Simulation summary

According to DFT (r2SCAN), Mn3Sn2S2 in R-3m has a DOS at the Fermi level (SOC included) of 0.41 per eV per atom. At the DFT (r2SCAN) level, Na3GaH2P2O9 in C2/m, No. 12 shows an E(VB) − E(VB−1) of 0.10 eV. At the r2SCAN+rVV10 shifted to the HSE06 gap level, K2TeSe4 in C2/m, No. 12 shows an index of refraction at 589 nm approximately perpendicular to the bc-plane of 3.15, a b-axis refractive index at 589 nm of 3.53 and a n (λ = 589 nm, E at 7° to c) of 3.87. According to DFT (r2SCAN), Rh3CaSi2 in P6/mmm, No. 191 has an interband part of Im ε(ω) at a photon energy of 0.5 eV of 11, an interband part of Im ε(ω) at a photon energy of 0.75 eV of 11, an interband part of Im ε(ω) at a photon energy of 1 eV of 27, an interband part of Im ε(ω) at a photon energy of 1.25 eV of 20, an interband part of Im ε(ω) at a photon energy of 1.5 eV of 21 and an interband part of Im ε(ω) at a photon energy of 2 eV of 15. At the DFT (r2SCAN) level, Ca2Cu5Zn4 in Fmmm shows an average Bader charge of Ca of 1.40 e, an average Bader charge of Cu of -0.40 e and an average Bader charge of Zn of -0.20 e. According to r2SCAN+rVV10, C10H8ClMnN3O2 in P-1, No. 2 has an average Bader charge of Mn of 1.49 e, an average Bader charge of C of 0.40 e, an average Bader charge of O of -1.28 e, an average Bader charge of N of -1.00 e, an average Bader charge of H of 0.11 e and an average Bader charge of Cl of -0.75 e. At the r2SCAN+rVV10 level, K3AuH2 in P21/m shows an effective mass of electrons of 0.68 m_0. According to DFT (r2SCAN), BeCdGe2As4 in I-4 has an effective mass of electrons of 0.23 m_0. At the DFT (r2SCAN) level, Al6TaHf in P4/mmm, No. 123 shows an EFG Vzz (Hf) of -9.97 ×10²¹ V/m², a quadrupole asymmetry parameter for hafnium of 0.00, an absolute value of eQV_zz/h at the hafnium nucleus of 813 MHz, a highest nuclear quadrupole resonance frequency of hafnium of 174 MHz, an EFG Vzz (Ta) of -23.5 ×10²¹ V/m² and a quadrupole asymmetry parameter for tantalum of 0.00. At the r2SCAN+rVV10 level, HgAgTeI in R3m, No. 160 shows a distance to the convex hull of 40 meV atom⁻¹, an E_coh per atom of 2.16 eV atom⁻¹, a crystal density of 6.69 g/cm^3 and a formation energy per atom including spin-orbit coupling of -0.194 eV atom⁻¹. At the DFT (r2SCAN) level, AgPt5Ge in P4/mmm, No. 123 shows a ⟨V_Bader⟩(Pt) of 17.7 Å³, a ⟨V_Bader⟩(Ag) of 13.6 Å³ and a ⟨V_Bader⟩(Ge) of 10.9 Å³. At the DFT (r2SCAN) level, LaNi2Al2 in P4/nmm shows a colour parameter L* of 80, an a* value of 2, a b* of 5 and a C*ab of 5.